Compound	System	Functional	Remark	Diagonal component of the surface stress tensor along the 5.08 Å cell edge (tension positive) [N/m]	Surface stress σ$_{s}$ perpendicular to the 5.08 Å cell vector (negative if compressive) [N/m]	abs. shear surface stress (along the 5.08 Å cell axis) [N/m]
slab model of the antipolar orthorhombic Pbca ZrO$_{2}$ (010) surface (free-standing, 8 cation layers)	clean slab, indexed to a 10.1 × 5.3 × 5.1 Å bulk cell	r²SCAN+rVV10	not checked against measurements	-2.27	-4.36	0.00